Computed values

ZrSnO4 [C2/m, No. 12]
functional: DFT (LDA)
remark: doubtful: it includes the strain energy of another functional's geometry
energy of mixing from SnO2 and ZrO2 in the C2/m structure: -16.86 meV/atom

Zr3SnO8 [Cm]
functional: optPBE-vdW
energy of mixing from SnO2 and ZrO2 in the C2/m structure: -3.330 meV/atom